Computed values

When Sr4Au3Bi in No. 139 is calculated with DFT (PBEsol), the DOS within ~0.4 eV of E_F is 0.486 states/eV per atom.
When neutral antisite vanadium on the tantalum sublattice (site 1 of 3) in Ta4NbVN6 in No. 174 (36-atom supercell) is calculated with DFT (r2SCAN), the DOS within ~0.4 eV of E_F is 0.176 states/eV per atom.
We ran TM on a neutral O interstitial in Zr7TaC4N4 in Pm (32-atom cell) and found that its DOS within ~0.4 eV of E_F is 0.286 states/eV per atom.
When Zr3TaS8 in No. 166 is calculated with DFT (PBEsol), the DOS within ~0.4 eV of E_F is 0.309 states/eV per atom.
We ran DFT (PBEsol) on Pd2AgCuIn in R3m and found that its DOS within ~0.4 eV of E_F is 0.522 states/eV per atom.
When Ni substituting for Al in Fe3Al in Fm-3m (1 in 8) is calculated with DFT (PBEsol), the DOS within ~0.4 eV of E_F is 1.044 states/eV per atom, the spin polarization P close to the Fermi level is -25.33 %, the net spin magnetisation per cell is 48.76 Bohr magnetons and the maximum site-projected spin moment is 2.349 Bohr magnetons.
When neutral antisite zinc on the scandium sublattice (8-fold site) in Sc4Zn3Al in No. 166 (32-atom supercell) is calculated with vdW-DF3-opt1, the DOS within ~0.4 eV of E_F is 0.763 states/eV per atom.
We ran DFT-LDA on NiAl2B2 in No. 127 and found that its DOS within ~0.4 eV of E_F is 0.292 states/eV per atom.
We ran rev-vdW-DF2 on Mo2AlC in No. 160 and found that its DOS within ~0.4 eV of E_F is 0.593 states/eV per atom.
We ran DFT (r2SCAN) on an indium-on-nickel substitution in CsCl-type NiMn (substituted fraction x = 1/16) and found that its DOS within ~0.4 eV of E_F is 0.491 states/eV per atom, its spin polarization P close to the Fermi level is -36.60 % and its maximum site-projected spin moment is 3.903 Bohr magnetons.
When B2 WMo in No. 221 is calculated with hybrid DFT (HSE06), the DOS within ~0.4 eV of E_F is 0.403 states/eV per atom.
We ran r2SCAN+SOC on Zr2Ti3NbN6 in No. 6 and found that its DOS within ~0.4 eV of E_F is 0.387 states/eV per atom.
When Co2In2SnSb in No. 8 is calculated with DFT (r2SCAN), the DOS within ~0.4 eV of E_F is 0.670 states/eV per atom.
We ran DFT-LDA on a potassium-on-molybdenum substitution in molybdenum monophosphide in No. 156 (substituted fraction x = 1/18) and found that its DOS within ~0.4 eV of E_F is 0.412 states/eV per atom.
When Hf3V2S10 in No. 12 is calculated with DFT (r2SCAN), the DOS within ~0.4 eV of E_F is 0.332 states/eV per atom, the spin polarization P close to the Fermi level is 76.26 % and the maximum site-projected spin moment is 1.102 Bohr magnetons.
We ran mBEEF on Pt3ZrTeSe7 in No. 156 (remark: doubtful: the average over energy may be far from the value at the Fermi level itself, and can even change the other way) and found that its DOS within ~0.4 eV of E_F is 0.188 states/eV per atom.
We ran DFT (r2SCAN) on a zirconium-on-titanium substitution (14-fold site) in Ti6Ga2C in No. 189 (substituted fraction x = 1/18) and found that its DOS within ~0.4 eV of E_F is 0.782 states/eV per atom.
We ran DFT (PBEsol) on a titanium-on-tantalum substitution (8-fold site) in TaMo in No. 139 (substituted fraction x = 1/16) and found that its DOS within ~0.4 eV of E_F is 0.694 states/eV per atom.
When a fluorine-on-oxygen substitution (4-fold site) in FeCu3O6 in No. 65 (substituted fraction x = 1/18) is calculated with BEEF-vdW (remark: not the ground state; doubtful), the DOS within ~0.4 eV of E_F is 0.515 states/eV per atom, the spin polarization P close to the Fermi level is 21.71 %, the net spin magnetisation per cell is 8.021 Bohr magnetons and the maximum site-projected spin moment is 3.778 Bohr magnetons.
When GeSi13C2 in No. 8 is calculated with optB88-vdW, the DOS within ~0.4 eV of E_F is 0.100 states/eV per atom.
We ran WC on Au substituting for Cu in NbCo2Cu in Fm-3m (1 in 8) and found that its DOS within ~0.4 eV of E_F is 0.641 states/eV per atom.
When a tungsten-on-silicon substitution in pentaniobium trisilicide in No. 193 (substituted fraction x = 1/12) is calculated with DFT (PBEsol) (remark: doubtful: the cell may not be fully relaxed), the DOS within ~0.4 eV of E_F is 0.725 states/eV per atom.
When a neutral vacancy on the zirconium sublattice (11-fold site) in Zr6PdTe2 in No. 157 (27-atom supercell) is calculated with DFT (PBEsol), the DOS within ~0.4 eV of E_F is 0.786 states/eV per atom.
We ran DFT-LDA on B1 indium(II) selenide and found that its DOS within ~0.4 eV of E_F is 0.435 states/eV per atom.
When Sc2FeCo3 in No. 166 is calculated with r2SCAN+rVV10, the DOS within ~0.4 eV of E_F is 0.688 states/eV per atom, the spin polarization P close to the Fermi level is -43.54 % and the maximum site-projected spin moment is 2.596 Bohr magnetons.
When a gold-on-copper substitution (site 3 of 4) in Pt3Cu4Al in No. 160 (25% Au substitution) is calculated with DFT (PBEsol), the DOS within ~0.4 eV of E_F is 0.605 states/eV per atom.
When a cadmium-on-indium substitution in Ag5InSn2 in No. 139 (substituted fraction x = 1/4) is calculated with BEEF-vdW, the DOS within ~0.4 eV of E_F is 0.316 states/eV per atom.
We ran TM on Hf2TiGe2 in No. 12 and found that its DOS within ~0.4 eV of E_F is 0.657 states/eV per atom.
When neutral antisite molybdenum on the gallium sublattice in MoGaO4 in No. 109 (36-atom supercell) is calculated with DFT (PBEsol) (remark: doubtful), the DOS within ~0.4 eV of E_F is 0.431 states/eV per atom, the spin polarization P close to the Fermi level is 2.85 %, the net spin magnetisation per cell is 1.008 Bohr magnetons and the maximum site-projected spin moment is 0.708 Bohr magnetons.
When a phosphorus-on-copper substitution in rhombohedral LaCuO3 (substituted fraction x = 1/8) is calculated with DFT (r2SCAN), the DOS within ~0.4 eV of E_F is 0.254 states/eV per atom.
When ZrIrCo4 in F-43m is calculated with vdW-DF, the DOS within ~0.4 eV of E_F is 1.311 states/eV per atom, the spin polarization P close to the Fermi level is -60.51 % and the maximum site-projected spin moment is 1.463 Bohr magnetons.
When Sc3SeS2 in No. 71 is calculated with optPBE-vdW, the DOS within ~0.4 eV of E_F is 0.585 states/eV per atom.